DFT results

compound	system	functional	remark	result
C on N's site with added H near the interface of Al2O3 on GaN(0001)	1.5 Å into the GaN from interface 1, the Ga face, (0001), of GaN against Al2O3	HSE06	one site in one model; one charge is only metastable; includes a wider rearrangement of the stack; its depth differs with its charge; this method missed its lab check	trap energy E$_T$ − E$_V$ for the +2/+1 transition, with respect to the GaN valence band -0.03 eV
N_O near the SiO$_2$/GaN polar-face interfaces	6.0 Å into the amorphous SiO2 from interface 2, the N face, (000-1), of GaN against SiO2, at a site bonded to 2 Si	HSE06	one site in one model; a metastable level; includes a wider rearrangement of the stack; not converged with the cell's size; this method missed its lab check	trap energy E$_T$ − E$_V$ for the +2/+1 transition, with respect to the GaN valence band 2.17 eV; thermodynamic transition level (+2/+1), energy below the conduction band edge of GaN 1.04 eV; thermodynamic charge-state transition energy (+2/+1) measured from the valence band top of amorphous SiO$_2$ 3.20 eV; trap depth below the conduction band of amorphous SiO$_2$, +2/+1 transition 4.28 eV
an N vacancy near the interface of Si3N4 on GaN(1-100)	0.5 Å into the GaN from interface 2, at a site bonded to 3 Ga + 1 Si	HISS	one site in one model; a metastable level in HSE06; includes a wider rearrangement of the stack; involves a charge at which the stack's own anions bond to each other; not converged with the cell's size; the same calculation in HSE06 missed its lab check	trap energy E$_T$ − E$_V$ for the +3/+2 transition, with respect to the GaN valence band 2.20 eV
a Ga vacancy near the interface of pseudomorphic Al0.5Ga0.5N on GaN(0001)	1.0 Å into the Al0.5Ga0.5N from interface 2, the N face, (000-1), of GaN against Al0.5Ga0.5N, at a site bonded to 4 N	TASK	one site in one model; one charge is only metastable; the defect moves or rebonds away from this site; the same calculation in HSE06 missed its lab check	trap energy E$_T$ − E$_V$ for the +4/+3 transition, with respect to the GaN valence band -0.63 eV; trap energy E$_T$ − E$_V$ for the +3/0 transition, with respect to the GaN valence band -0.12 eV
gallium vacancy in the vicinity of the interface between a pseudomorphic Al$_{0.25}$Ga$_{0.75}$N layer and GaN(0001)	4.2 Å into the Al0.25Ga0.75N from interface 1, the Ga face, (0001), of GaN against Al0.25Ga0.75N	TASK	one site in one model; one charge is only metastable; the defect moves or rebonds away from this site; a broken-symmetry spin state; the same calculation in HSE06 missed its lab check	trap energy E$_T$ − E$_V$ for the +2/+1 transition, with respect to the GaN valence band -0.31 eV
Ga vacancy near the HfO$_2$/GaN(0001) interface	6.1 Å into the GaN from interface 1, the Ga face, (0001), of GaN against HfO2, at a site bonded to 4 N	r2SCAN	one site in one model; a metastable level in HSE06; the defect moves or rebonds away from this site; a broken-symmetry spin state; the same calculation in HSE06 missed its lab check	trap energy E$_T$ − E$_V$ for the +2/+1 transition, with respect to the GaN valence band 0.24 eV
H-decorated V_O near the interface between Al$_2$SiO$_5$ and GaN(0001)	0.8 Å into the amorphous Al2SiO5 from interface 1, the Ga face, (0001), of GaN against Al2SiO5	r2SCAN	one site in one model; the passivant doesn't stay bonded at the defect; the same calculation in HSE06 missed its lab check	trap energy E$_T$ − E$_V$ for the +3/+1 transition, with respect to the GaN valence band 1.24 eV